| formula | space group | method | remark | ω_max(Γ) [cm^-1] |
|---|---|---|---|---|
| N2 Sn1 Zn1 | R3m, no. 160 | PET-OMat-S+D3(BJ) (machine-learned potential) | without LO-TO splitting | 625 |